MgZrTiO5 (space group Cm), neutral Ti vacancy (site 2 of 2), 48-atom cell by HSE06 → average outward movement of the atoms coordinating the defect site -0.009 Å, maximum change in position of a host atom 0.774 Å